Computed values

[DFT (PBE)] kotoite (Mg3B2O6), neutral H interstitial, 44 atoms/cell: net spin moment of the cell = 1 μB, largest spin moment on one atom = 0.266 μB
[r2SCAN meta-GGA] B2 ScRu in Pm-3m, (110) face, 18.2 Å thin film (remark: doubtful: it includes the strain energy of another functional's geometry): surface energy = 2.05 J/m2